First-principles data

Q: What does ωB97M(2)//PBE0-D3(BJ) give for the gas-phase reaction CO → C + O (remark: not checked against measurements)?
A: The reaction enthalpy at 298 K is 1075.2 kJ mol⁻¹.

Task: estimate the r2SCAN + transition-state theory result for O-site vacancy in amorphous quaternary In–Ga–Zn–O, In:Ga:Zn = 3:2:1 (remark: a learned potential made the glass; not checked against measurements).
Answer: standard deviation over samples of the activation energy of the defect's diffusivity at charge +2, 100 to 400 °C 0.15 eV

Q: What does r2SCAN give for the (Cl_O + O_i) complex in monoclinic ZrO2 (most stable configuration of each charge state) (remark: not checked against measurements)?
A: The defect relaxation volume in charge state -1 at EF = E_VBM is 9.1 Å3, the V_rel (q = -1, EF = CBM) is 8.9 Å3, the slope of defect formation energy vs. (001) biaxial tensile strain, charge state -1, Fermi level at VBM is -112 meV/% and the ∂E_form/∂ε for [100] uniaxial loading with free lateral relaxation, tensile strain positive, charge -1, Fermi energy at the VBM is -31 meV/%.

Q: What does r2SCAN+rVV10 give for a surface Hf atom (bonded to 6 O, and to N of the adsorbate; 1.8 Å below the adsorbate-free surface's top heavy atom) beside intact adsorbed trisilylamine on hydroxylated (-111) face of monoclinic-phase HfO2 bearing 2.3 terminal and 2.3 bridging OH groups per square nanometer (θ = 0.76 nm⁻²)?
A: The shortest Hf–O bond length is 2.06 Å, the longest Hf–O bond is 2.28 Å and the hafnium–nitrogen bond distance to the adsorbate is 2.43 Å.

Task: estimate the r2SCAN+rVV10 result for NF3(ads) on β-Si3N4(0001), surface termination 6.0 OH/nm² + 6.0 NH/nm² (coverage 0.67 × 10¹⁴ cm⁻², molecular state) (remark: the surface is metastable, as it has a lower form).
Answer: min. nonbonded d(N···O), N in adsorbate, O in surface 3.03 Å and largest F-N bond length change, adsorbed minus free molecule -0.002 Å

Task: estimate the r2SCAN result for an In atom (bonded to 6 O; 3.77 Å from the defect) at an O vacancy (charge +2; the missing O was bonded to 2 Ga and 1 Zn; nearest metals Ga at 1.6 Å, Zn at 1.9 Å, Zn at 2.5 Å, Ga at 2.8 Å and Zn at 3.1 Å) in a-InGaZnO4 (remark: such values missed their lab check, which had only other elements; a learned potential made the glass; includes a lasting rearrangement of the glass).
Answer: ¹¹⁵In nuclear quadrupole coupling constant (C_Q) -222 MHz and quadrupole asymmetry parameter η 0.56

Task: estimate the harmonic transition-state theory on RPBE//rev-vdW-DF2 result for H elimination from cyclo[CCHCHCHCH]* to give cyclo[CCCHCHCH]* + H* on the Si-terminated (011) face of PtSi (b < a < c).
Answer: log10(kf/s⁻¹) at 200 °C 1.1, log10(kf/s⁻¹) at 300 °C 3.2, log10(kf/s⁻¹) at 400 °C 4.7 and lg(k_rev/s⁻¹) at 300 °C, site-normalised, unit coverages 1.8

Q: What does PBEsol + Boltzmann transport with a constant mean free path give for zirconium titanium hydride (ZrTi2H4) [Fd-3m] (r2SCAN-relaxed structure) (remark: not checked against measurements; its Fermi surface is small, so slight doping could change this greatly)?
A: The transverse orbital magnetoresistance Δρ/ρ at Bλ = 100 T nm (averaged over three axes) is 12 %, the transverse orbital magnetoresistance Δρ/ρ at Bλ = 1000 T nm (averaged over three axes) is 270 %, the longitudinal orbital MR ratio [ρ(B) − ρ(0)]/ρ(0) at Bℓ = 100 T nm, three-axis mean is 5.1 % and the longitudinal orbital MR ratio [ρ(B) − ρ(0)]/ρ(0) at Bℓ = 1000 T nm, three-axis mean is 49 %.

Q: What does rev-vdW-DF2 give for gallium adatom on a single layer of GaTe in vacuum, with no substrate (remark: not checked against measurements)?
A: The binding energy of the free neutral atom to the sheet (positive if bound) is 1.30 eV.

Q: What does r2SCAN give for Al [Fm-3m] (under a constant hydrostatic tension of 2 GPa, in tension along [111], other stresses relaxed, stress and strain counted from the hydrostatic state)?
A: The lateral strain normal to both the tensile axis and [1-10] at 1% elongation is -0.3 %, the lateral strain normal to both the tensile axis and [1-10] at 2.5% elongation is -0.6 %, the lateral strain normal to both the tensile axis and [1-10] at 5% elongation is -1.2 %, the lateral strain normal to both the tensile axis and [1-10] at 7.5% elongation is -1.6 %, the lateral strain normal to both the tensile axis and [1-10] at 10% elongation is -2.0 % and the lateral strain normal to both the tensile axis and [1-10] at 12.5% elongation is -2.3 %.

Task: estimate the rev-vdW-DF2 with spin-orbit coupling result for AA-stacked bilayer 1T-ZrSe2 (registry given bottom first, anions in caps) (remark: not checked against measurements).
Answer: valence band maximum at the Γ point with respect to the top-surface vacuum level -5.558 eV, layer-resolved VBM weight (layer 1, numbered bottom to top) 50 %, layer-resolved VBM weight (layer 2, numbered bottom to top) 50 %, CBM energy at the M point referenced to the top-surface vacuum level -5.392 eV, layer 1 character of the conduction-band minimum (bottom layer = 1) 50 % and layer 2 character of the conduction-band minimum (bottom layer = 1) 50 %

Task: estimate the PBEsol on HSE06 geometries result for Pd_Si in Si-I (charge +1, spin 1/2, about C3v symmetry, nucleus: Si with 3 Si at 2.34 Å and 1 Pd at 2.40 Å, with the most spin).
Answer: spin-up minus spin-down electron count in the atom's Voronoi cell 0.218 electrons

Task: estimate the ωB97X-D3(BJ) result for gaseous Ta(NEt2)2⁻ (triplet, anion of: bis(diethylamido)tantalum) (remark: a ground state's spin is unsure).
Answer: Hirshfeld charge of the tantalum atom -0.17 e, Hirshfeld charge on each diethylamido ligand -0.41 e, Hirshfeld spin on Ta 1.88 and Hirshfeld spin population on each diethylamido ligand 0.05

Q: What does DD-PBE0 + transition-state theory with r2SCAN prefactors give for O-site vacancy in 1:2 In:Ga amorphous oxide (cation atomic ratio) (180-atom model no. 5) (remark: a learned potential made the glass; not checked against measurements; the highest saddle's energy is only estimated)?
A: The base-10 logarithm of the defect diffusivity in cm²/s at 100 °C, Fermi energy at the conduction band edge, with trapping at charge 0 is -24.0, the base-10 logarithm of the defect diffusivity in cm²/s at 200 °C, Fermi energy at the conduction band edge, with trapping at charge 0 is -19.3, the base-10 logarithm of the defect diffusivity in cm²/s at 300 °C, Fermi energy at the conduction band edge, with trapping at charge 0 is -16.2 and the base-10 logarithm of the defect diffusivity in cm²/s at 400 °C, Fermi energy at the conduction band edge, with trapping at charge 0 is -14.0.

Q: What does ωB97M-V/SMD//B3LYP-D4 give for aqueous acid attack by H3O⁺ on cluster-modeled SnO2 (Sn(OH)3-OSn(OH)3) with hydrolytic Sn-O bond rupture (4 additional explicit water molecules, 1 M etchant, hydrolysis) (remark: this method missed its lab check; the metal has fewer neighbors than in many solids, so may react far more easily than its film; the metal may hold too few waters; ωB97M-V's barriers on metals are below measured ones; forms with a further bridge, which can be much lower, were left out)?
A: The ΔE‡_elec(gas) contribution to ΔG‡ (25 °C) is 30.9 kJ mol⁻¹, the implicit-solvent correction to the activation free energy at 25 °C is 9.6 kJ mol⁻¹, the ZPE correction to the activation free energy at 25 °C is 0.6 kJ mol⁻¹, the thermal enthalpy term ΔH‡_therm of the Gibbs energy of activation at 25 °C is -1.0 kJ mol⁻¹ and the entropy term (-TΔS) of the free energy barrier at 25 °C is 1.2 kJ mol⁻¹.

Q: What does r2SCAN give for slip by 1/2[1-10] on (110) in GaP [F-43m] (remark: not checked against measurements)?
A: The γ_usf, relaxed parallel as well as perpendicular to the slip plane is 1706 mJ/m² and the u_max/u_slip on the γ-line, relaxed both normal to the plane and sideways is 0.5.

Task: estimate the r2SCAN+rVV10 result for Pca2₁ HfO2 with 6.25% Ti on the cation sites (single-domain (001) epitaxial film at -3% in-plane biaxial strain, single Hf30Ti2O64 SQS, 1 ∥ long axis, 3 ∥ polarization defined relative to the fluorite phase) (remark: not checked against measurements).
Answer: effective piezoelectric coefficient d33,f of a clamped film along the film normal -0.83 pm/V

Q: What does ωB97X-D3(BJ) give for gaseous W(CO)(N2) (name: carbonyl(dinitrogen)tungsten) (remark: a ground state's spin is unsure)?
A: The zero-point energy correction is 0.415 eV, the lowest harmonic frequency is 44 cm⁻¹ and the highest normal-mode frequency (harmonic) is 2317 cm⁻¹.

Q: What does HSE06 on r2SCAN geometries give for an In atom (bonded to 5 O; 2.80 Å from the defect) at interstitial H (charge +1; as a hydroxyl; nearest metals In at 2.7 Å, In at 2.7 Å, In at 2.8 Å, In at 2.8 Å and In at 2.9 Å) in amorphous oxide with a metal composition of In:Ga:Zn = 10:1:1 (remark: such values missed their lab check, which had only other elements; a learned potential made the glass)?
A: The ¹¹⁵In nuclear quadrupole coupling constant (C_Q) is -225 MHz.

Q: What does rev-vdW-DF2 give for a vacancy of S beside a vacancy of S in the same plane in free-standing monolayer MoSSe (Janus 2H)?
A: The most stable charge state for EF at midgap is 0.00 e.

Q: What does TASK give for an O vacancy near the interface of SiO2 on Si(001) (0.6 Å into the amorphous SiO2 from interface 2, at a site bonded to 2 Si) (remark: one site in one model; shallow levels aren't counted)?
A: The most stable charge state over the full Si bandgap is 0.00 e.

Q: What does PBEsol on r2SCAN geometries give for vacancy-mediated migration of molybdenum in titanium silicide (Ti5Si3) [P6_3/mcm] (substituting for Ti, as a complex with a vacant Ti site) (remark: not checked against measurements; a lower path may be missing; activation energies built on it missed their lab check)?
A: The activation energy for migration in the [001] direction is 3.10 eV, the upper bound on the 3D migration barrier is 4.16 eV and the maximum saddle-point energy of the dopant-moving jumps, with the lowest dopant–vacancy pair as zero is 2.72 eV.

Q: What does r2SCAN+rVV10 give for single Pd atom on free-standing ML 1T-HfSe2 with a top-bottom Se vacancy pair at the shortest possible separation (as adsorbed, periodic sheet model with 46 atoms)?
A: The HOMO level, with the atom-side vacuum level as zero is -4.86 eV and the LUMO energy relative to the vacuum level on the atom's side is -4.74 eV.

Q: What does rev-vdW-DF2 give for AlH(N(CH3)3) on the Al/Co-terminated CoAl(110) surface?
A: The nearest surface Co distance from adsorbate Al is 2.22 Å, the shortest Al-Al bond length at the adsorbate/surface interface is 2.71 Å, the nearest surface Co distance from adsorbate H is 1.55 Å, the d(Al–N) in the adsorbate is 2.02 Å, the d(C–N) in the adsorbate is 1.49 Å and the d(Al–H) in the adsorbate is 1.93 Å.